DFT results

| formula | symmetry | method | remark | energy of mixing from VFeP and TaFeP in the Pnma structure [meV/atom] |
|---|---|---|---|---|
| TaVFe2P2 | Pmn21 | optB86b-vdW | doubtful: it includes the strain energy of another functional's geometry | 7.222 |